First-principles data

| Compound | Symmetry | Theory | Remark | E$_f$ [eV/atom] |
|---|---|---|---|---|
| intermetallic Sc$_2$OsAg | No. 123 | TM | doubtful: it includes the strain energy of another functional's geometry | -0.36 |